According to r2SCAN+rVV10, In$_3$Tb$_{10}$Sb$_3$ in P$\bar{6}$2m has a compression modulus of 66 GPa.

At the r²SCAN level, Mn$_3$Ca$_8$N$_8$ in C2/m shows a compression modulus of 79 GPa.